InAlN2 in P3m1 by PBEsol (remark: doubtful) -> average ε$_∞$ 6.370
InAlPAs in Pmm2, No. 25, -4.5% biaxial strain in the (001) plane by PBEsol (remark: doubtful) -> average ε$_∞$ 10.64, zero-frequency electronic refractive index (directional average) 3.263
Mo$_2$Se$_3$Te in P3m1, No. 156, -1.6% biaxial strain in the (0001) plane by PBE+D3(BJ) (remark: doubtful) -> average ε$_∞$ 15.74, zero-frequency electronic refractive index (directional average) 3.967
TiSiC2 in P3m1, -1% uniaxial strain along [0001] by r²SCAN -> average ε$_∞$ 11.22, zero-frequency electronic refractive index (directional average) 3.349
Al$_5$InSb$_6$ in P31m, No. 157 by LDA (remark: doubtful) -> average ε$_∞$ 12.21, zero-frequency electronic refractive index (directional average) 3.494
MgZn$_3$O$_4$ in P3m1, No. 156, -1% uniaxial strain along [0001] by PBE (remark: doubtful) -> average ε$_∞$ 4.415
AgTaO$_3$ in R-3c, No. 167 by PBEsol -> average ε$_∞$ 6.924, zero-frequency electronic refractive index (directional average) 2.631, optical birefringence (extraordinary minus ordinary) 0.003
PbSi$_5$N$_8$ in R-3m, No. 166, +4.5% biaxial strain in the (0001) plane by PBEsol (remark: doubtful) -> average ε$_∞$ 6.814